Task: estimate the r2SCAN result for the (010) surface of TlBS3 (space group P21/c) (17.6 Å film).
Answer: computed bandgap 2.14 eV

Q: What does PBE+D3(BJ) give for a 2D sheet of BiSb3Se3Te3 (space group Cm, #8) (1-layer slab) (remark: doubtful)?
A: The electron affinity is 4.69 eV.

Q: What does r2SCAN+rVV10 give for IrCoGeSi(100) (space group P2_1, #4) (18.4 Å thick film)?
A: The electronic density of states near the Fermi level (within about 0.2 eV) is 0.512 states/eV per atom.

Task: estimate the HSE06 result for the (11-20) surface of Mg2SSe (space group P3m1) (4.1 Å film).
Answer: ionization potential 6.81 eV

Q: What does GFN1-xTB (tight binding) give for Si4GeC (space group Pm, #6)?
A: The electronic density of states near the Fermi level (within about 0.4 eV) is 0.256 states/eV per atom.

Q: What does PBEsol give for Cu substituting for Mg in BaMg2P2 (space group P-3m1) (1 in 12)?
A: The substitution energy E_sub is 2.05 eV.

Q: What does PET-OMAD-S (machine-learned potential) give for ordered Hf0.25Zr0.75SiSe0.5S0.5 (space group I4mm, #107)?
A: The V/N is 17.2 Å^3/atom.

Task: estimate the PBE result for a S atom occupying a N lattice site (SN) in CrN (space group I4/mmm, #139) (site fraction 1/16).
Answer: substitution energy E_sub 1.99 eV

Q: What does r2SCAN+SOC give for the (010) surface of ScIn2AlN4 (space group Cm) (8.5 Å film) (remark: doubtful: it includes the strain energy of another functional's geometry)?
A: The surface energy γ is 1.60 J/m2.

Task: estimate the PBE+D3(BJ) result for ordered Mo0.5W0.5S2 (space group Cm, #8) (remark: doubtful).
Answer: electron band mass 0.70 m_0

Task: estimate the GFN1-xTB (tight binding) result for ordered InP0.5As0.5 (space group P3m1, #156).
Answer: elastic constant C44 14.95 GPa, ν (Hill average) 0.354, longitudinal wave velocity of the polycrystalline aggregate 4.115 km/s, transverse elastic wave velocity in the polycrystal 1.954 km/s and Debye temperature from elastic constants 217.5 K

Q: What does PBEsol give for ordered Hf0.5Zr0.5GeO4 (space group I-4, #82)?
A: The computed widest band gap in the vicinity of the Fermi level is 3.830 eV and the computed energy gap between occupied and unoccupied states is 3.830 eV.